DFT results

A C atom (in C12H14Hf; bonded to 3 H and C; one of 2 alike) of the adsorbed product of the step O-H* + O-Hf(MeCp)2(OMe)* → (O)2Hf(MeCp)2* + MeOH (earlier: Hf(MeCp)2Me(OMe) binds at O-H and loses Me as CH4) on amorphous SiO2 with 4.1 OH per nm² (coverage 0.69 per nm²) was studied in r2SCAN ΔSCF on r2SCAN+rVV10 geometries (remark: not checked against measurements; one small patch, and a learned potential made the glass; the surface is metastable, as it has a lower form; the product may have lower forms), where its core-level C 1s binding-energy shift (relative to C bonded to 3 H and C in gaseous Hf(MeCp)2Me(OMe)) equals 0.22 eV, its initial-state part of the C 1s shift (relative to C bonded to 3 H and C in gaseous Hf(MeCp)2Me(OMe)) equals 0.76 eV and its final-state (screening) part of the C 1s shift (relative to C bonded to 3 H and C in gaseous Hf(MeCp)2Me(OMe)) equals -0.54 eV.